Calculated properties

crystal, case, method, remark, C_Q(¹⁷O) [MHz], EFG asymmetry parameter η
a-InGaZnO4 (cooling rate 3 K/ps), "O atom (neighbours Ga at 1.85 Å (which has 4 O), Ga at 1.90 Å (4 O), In at 2.08 Å (5 O); 2.53 Å from the defect) at an O vacancy holding one H (charge +1; as H on metal; the missing O was bonded to 1 In and 2 Ga; nearest metals Ga at 1.5 Å, Ga at 2.0 Å, In at 2.5 Å, In at 3.2 Å and Ga at 3.6 Å)", r2SCAN meta-GGA, such values missed their lab check; a learned potential made the glass; includes a lasting rearrangement of the glass, 6.28, 0.76